Calculated properties

Crystal, Case, Theory, ΔE_el(sextet − doublet) [eV]
gaseous MnCp(C2H4)(CO)2⁺, "doublet, cation of: dicarbonyl(cyclopentadienyl)(ethylene)manganese", r2SCAN-D4//ωB97X-D3(BJ), 1.81